With TASK, we obtain for a regular Si-Si bond with added H and F near the interface of SiO2 on Si(001) (model 3) (1.6 Å into the Si from interface 1) (remark: one site in one model; one charge is only metastable; the defect moves or rebonds away from this site; its depth differs with its charge; the same calculation in HSE06 missed its lab check) a +1/0 CTL with respect to the VBM of Si of -0.46 eV.

Calculations on a V_Si-4H complex near the Si$_3$N$_4$/Si(001) interface (3.8 Å into the Si from interface 1) with DFT-r2SCAN (remark: one site in one model; one charge is only metastable; the same calculation in HSE06 missed its lab check) yield a +2/+1 CTL with respect to the VBM of Si of -0.18 eV, a +2/0 CTL with respect to the VBM of Si of -0.45 eV and a +1/0 CTL with respect to the VBM of Si of -0.72 eV.

Calculations on interstitial Si near the interface of Si4O5N2 on Si(001) (1.6 Å into the Si from interface 1, bonded to 1 N + 1 O + 1 Si at charge +2, bonded to 2 Si at charge -1) with HISS (remark: one site in one model; a metastable level in HSE06; the defect moves or rebonds away from this site; its depth differs with its charge; the same calculation in HSE06 missed its lab check) yield a +2/+1 CTL with respect to the VBM of Si of 0.78 eV.

Calculations on a Si vacancy near the interface of Si2N2O on Si(001) (2.3 Å into the Si from interface 1, at a site bonded to 4 Si) with DFT-r2SCAN (remark: one site in one model; a nearby site is lower; a lower state of another sort isn't counted; includes a wider rearrangement of the stack; the same calculation in HSE06 missed its lab check) yield a +1/0 CTL with respect to the VBM of Si of 0.38 eV.

With TASK, we obtain for an O vacancy near the interface of HfO2/SiO2 on Si(001) (model 2) (0.8 Å into the amorphous SiO2 from interface 1, the upper (001) face of Si against SiO2) (remark: one site in one model; one charge is only metastable; the same calculation in HSE06 missed its lab check) a +2/0 CTL with respect to the VBM of Si of -1.80 eV.

Calculations on an O vacancy near the interface of ZrO2/SiO2 on Si(001) (1.8 Å into the amorphous ZrO2 from interface 3, the second interface of SiO2 with ZrO2, at a site bonded to 3 Zr) with DFT-HSE06 (remark: one site in one model; one charge is only metastable; the glass itself may hold the carrier; this method missed its lab check) yield a +1/0 CTL with respect to the VBM of Si of 1.29 eV, a (+1/0) charge transition level below the CBM of Si of -0.17 eV, a +1/0 CTL referenced to the VBM of amorphous ZrO$_2$ of 4.56 eV, an E$_C$ − E$_t$ (+1/0, a-ZrO$_2$) of 0.50 eV, a +1/0 CTL referenced to the VBM of amorphous SiO$_2$ of 5.14 eV and an E$_C$ − E$_t$ (+1/0, a-SiO$_2$) of 2.33 eV.

Calculations on a Si vacancy near the interface of HfO2 on Si(001) (0.3 Å into the Si from interface 2, the lower (001) face of Si against HfO2, at a site bonded to 2 O + 2 Si) with TASK (remark: one site in one model; one charge is only metastable; includes a wider rearrangement of the stack; the same calculation in HSE06 missed its lab check) yield a 0/-1 CTL with respect to the VBM of Si of 1.13 eV.